TiTa₂Fe₃ (P4/mmm), Mn-on-Fe substitution (MnFe) (14-fold site), substituted fraction x = 1/12 / PBEsol+DMFT / largest local d moment surviving at long times in the paramagnet: 0.795 Bohr magnetons / highest instantaneous on-site magnetic moment of the d electrons: 1.813 Bohr magnetons